First-principles data

PBEsol gives the Mo-for-Al substitution at the Σ11 (113) symmetric [1-10] tilt GB in Al3Sc (L1_2) (one solute atom per 1.11 nm²) (remark: not checked against measurements) a Rice-Wang change in the work of separation per solute atom (negative if embrittling) (solute left where the cleavage finds it) of 0.90 eV.